DFT results

r2SCAN meta-GGA gives Ga on Ti's site in rutile TiO2 [P42/mnm] (charge -1) (remark: such values missed their lab check, which had only other elements) an initial-state Ti 2p binding-energy shift from the perfect crystal (mean over 2 atoms 3.0 Å from the defect's centre) of -0.03 eV and an initial-state Ti 2p binding-energy shift from the perfect crystal (mean over 4 atoms 3.5 Å from the defect's centre) of -0.09 eV.